First-principles data

At the NEVPT2 level, Al₂V₂Re₂O₁₅ (R3̄m) (ion: Cr3+, site: Al) shows an energy of Cr³⁺'s ⁴T2 band of 1.93 eV and an energy of Cr³⁺'s ⁴T1(F) band of 2.92 eV.